Computed values

formula; symmetry; case; method; remark; result
TaRu3; P63/mmc; -; r2SCAN+SOC; -; density of states within about 0.2 eV of the Fermi level 1.155 states/eV per atom
hexagonal B2 Ge1 Sn1 Zr4; P6̄m2; on the lattice of Nb4B2SnGe; SCAN; -; density of states within about 0.2 eV of the Fermi level 0.391 states/eV per atom
tetragonal Fe2 Mn1 Ni3; P4/mmm; -; PBEsol+SOC; -; "density of states within about 0.2 eV of the Fermi level 1.009 states/eV per atom; largest spin moment on one atom 3.336 μB; largest orbital moment on one atom, in size 0.053 μB"
TiTaCu; P4/nmm; at 9 GPa; r2SCAN+SOC; -; density of states within about 0.2 eV of the Fermi level 0.873 states/eV per atom
tetragonal Ca1 Ga2 Ge1 Pd1; I4mm; -; HSE03; -; "density of states within about 0.2 eV of the Fermi level 0.210 states/eV per atom; shear modulus (Hill average) 36.57 GPa; Young's modulus (Hill average) 95.05 GPa; elastic constant C11 116.1 GPa; elastic constant C12 50.27 GPa; elastic constant C13 58.59 GPa"
tetragonal Ag2 Rh5; I4/mmm; -; vdW-DF2; -; density of states within about 0.2 eV of the Fermi level 1.192 states/eV per atom
Zr3RhSi3Ge2; P-62m; on the lattice of Zr3RhGa3Ge2; HSEsol+SOC; -; density of states within about 0.2 eV of the Fermi level 0.483 states/eV per atom
Sc2HfN3; Immm; -; rev-vdW-DF2; -; density of states within about 0.2 eV of the Fermi level 0.177 states/eV per atom
ZrHfZn4; F-43m; -; r2SCAN+rVV10; -; density of states within about 0.2 eV of the Fermi level 1.149 states/eV per atom
Zr5Ni3; P4/mmm; on the lattice of Ti5Ni3; HSE06; -; density of states within about 0.2 eV of the Fermi level 0.624 states/eV per atom
B2 ruthenium aluminide; -; -4.5% uniaxial strain along [111]; PBEsol; -; "density of states within about 0.2 eV of the Fermi level 0.744 states/eV per atom; mean Fermi velocity 5.804 10⁵ m/s; Drude plasma energy (mean over directions) 8.010 eV; Drude plasma energy (in the basal plane) 7.946 eV; Drude plasma energy (along c) 8.136 eV; resistivity times mean free path, ρλ (mean over directions) 5.514 10⁻¹⁶ Ω m²"
tetragonal Pt1 Ru1; P4/mmm; -; r2SCAN+SOC; -; density of states within about 0.2 eV of the Fermi level 1.357 states/eV per atom
tetragonal yttrium dicarbide; -; +2% biaxial strain in the (001) plane, other dimensions held; r2SCAN; -; "density of states within about 0.2 eV of the Fermi level 0.252 states/eV per atom; mean Fermi velocity 9.440 10⁵ m/s; energy relative to the unstrained cell 8.740 meV/atom; mean in-plane stress, positive in tension 4.768 GPa"
NiPSe; P3m1; -; MS2; -; "density of states within about 0.2 eV of the Fermi level 0.352 states/eV per atom; mean Fermi velocity 6.972 10⁵ m/s"
Zr5Al2; C2/m; at 6 GPa; r2SCAN+rVV10; -; density of states within about 0.2 eV of the Fermi level 0.822 states/eV per atom
tetragonal Mo1 W1 Zr1; I4mm; -; r2SCAN; -; "density of states within about 0.2 eV of the Fermi level 0.677 states/eV per atom; mean Fermi velocity 5.081 10⁵ m/s; Drude plasma energy (mean over directions) 5.816 eV; Drude plasma energy (in the basal plane) 6.389 eV; Drude plasma energy (along c) 4.453 eV; resistivity times mean free path, ρλ (mean over directions) 8.925 10⁻¹⁶ Ω m²"
tetragonal Ga1 Ir2 Mg1; P4/mmm; +1.5% biaxial strain in the (100) plane; LDA; -; "density of states within about 0.2 eV of the Fermi level 0.305 states/eV per atom; mean Fermi velocity 8.038 10⁵ m/s; energy relative to the unstrained cell 7.704 meV/atom; mean in-plane stress, positive in tension 5.769 GPa"
RuO2; P42/mnm; -; WC; -; density of states within about 0.2 eV of the Fermi level 0.589 states/eV per atom
cubic Au1 Ba1 Ga1 La1; F4̄3m; -; MS-PBEl; -; "density of states within about 0.2 eV of the Fermi level 0.716 states/eV per atom; mean Fermi velocity 4.971 10⁵ m/s"
trigonal Al2 C2 Mo1 Ta3; P3m1; -; r2SCAN; -; density of states within about 0.2 eV of the Fermi level 0.324 states/eV per atom
orthorhombic Au1 Ni2 Zn1; Cmmm; -; r2SCAN; doubtful: the average over energy may be far from the value at the Fermi level itself, and can even change the other way; density of states within about 0.2 eV of the Fermi level 0.626 states/eV per atom
tetragonal Ag1 Mg6 Sn1; P4/mmm; -; HSE06; doubtful; density of states within about 0.2 eV of the Fermi level 0.365 states/eV per atom
NbPdPt; I4mm; -; r2SCAN+rVV10; -; "density of states within about 0.2 eV of the Fermi level 0.471 states/eV per atom; mean Fermi velocity 4.570 10⁵ m/s"
orthorhombic Ag1 Ca6 Pt1; Amm2; +2.25% uniaxial strain along [010]; LDA; -; density of states within about 0.2 eV of the Fermi level 0.764 states/eV per atom